Al2CS [#164], B_C / r2SCAN+rVV10, against HSE06's band edges / defect's donor level, below the conduction-band bottom 2.93 eV / dopant acceptor level above the valence-band top 1.32 eV / defect's deepest level, from the nearer band edge 1.32 eV